formula	system	functional	remark	result
otherwise H-saturated Ge(001)(2×1)	reaction P(SiH3)3(g) → P(SiH3)2* + SiH3* (dissociative adsorption) at the two atoms of one dimer (bare Ge and bare Ge), 2.56 nm² cell	transition-state theory on HSE06-D3(BJ)//r²SCAN+rVV10 with a ωB97M-V cluster correction	r2SCAN+rVV10 missed its lab check on barriers	log10(rate/s⁻¹) per free site from the gas at 1 Torr, 500 °C 4.5; log k (base 10, s⁻¹) referenced to the adsorbed state, T = 300 °C 5.8; log k (base 10, s⁻¹) referenced to the adsorbed state, T = 400 °C 6.8; log k (base 10, s⁻¹) referenced to the adsorbed state, T = 500 °C 7.6
dimerized Si0.5Ge0.5(100)-(2×1) with all dimer atoms singly capped by hydrogen	etch step (*Ge)(*Si)(*SiH)GeF + HF(g) → (*Ge)(*Si)GeF2 + *SiH2 (HF breaking the Ge-Si dimer bond), at the Ge that starts bonded to F at 1.77, Si at 2.40, Si at 2.46 and Ge at 2.44 Å, whose 2.46 Å bond breaks, 1.22 nm² cell	transition-state theory on RPBE//r²SCAN+rVV10	r2SCAN+rVV10 missed its lab check on barriers; one random arrangement of the alloy	log10(r/s⁻¹) for barrier crossing per vacant site from the gas at 1 Torr and 25 °C -19.0; log10(r/s⁻¹) for barrier crossing per vacant site from the gas at 1 Torr and 250 °C -9.5; log10(r/s⁻¹) for barrier crossing per vacant site from the gas at 1 Torr and 600 °C -4.3; decadic logarithm of the barrier-crossing rate constant in s⁻¹ from the adsorbed state at 25 °C -11.8
Si(100)-(2×1):H with one H per dimer atom	etch step (*Si)2(*SiH)Si• + CH3F(g) → (*Si)2(*SiH)SiF + CH3(g) (the dangling bond taking F from CH3F), 1.18 nm² cell	transition-state theory on HSE06-D3(BJ)//r²SCAN+rVV10	this method missed its lab check on barriers; semilocal DFT tends to lower or remove radicals' barriers	log10(r/s⁻¹) for barrier crossing per vacant site from the gas at 1 Torr and 25 °C -9.7; log10(r/s⁻¹) for barrier crossing per vacant site from the gas at 1 Torr and 250 °C -3.9; log10(r/s⁻¹) for barrier crossing per vacant site from the gas at 1 Torr and 600 °C -0.5; decadic logarithm of the barrier-crossing rate constant in s⁻¹ from the adsorbed state at 25 °C -3.1; decadic logarithm of the barrier-crossing rate constant in s⁻¹ from the adsorbed state at 250 °C 3.7
α-cristobalite SiO2(101) surface with a single-silanol density of 4.9 nm⁻²	reaction O-SbBr2* + H2O → O-SbBr(OH)* + HBr (co-reactant's ligand exchange; following O-H* + SbBr3 → O-SbBr2* + HBr; the grafted Sb is bonded to one O of the surface), 1.63 nm² cell	transition-state theory on HSE06-D3(BJ)//r²SCAN+rVV10	r2SCAN+rVV10 missed its lab check on barriers; a barrierless path may exist; a lower path may exist; the products lie above the transition state	log10(rate/s⁻¹) per free site from the gas at 1 Torr, 100 °C -1.9; log10(rate/s⁻¹) per free site from the gas at 1 Torr, 200 °C -1.3; log10(rate/s⁻¹) per free site from the gas at 1 Torr, 300 °C -0.9; log10(rate/s⁻¹) per free site from the gas at 1 Torr, 400 °C -0.6; log k (base 10, s⁻¹) referenced to the adsorbed state, T = 100 °C 0.7; log k (base 10, s⁻¹) referenced to the adsorbed state, T = 200 °C 3.0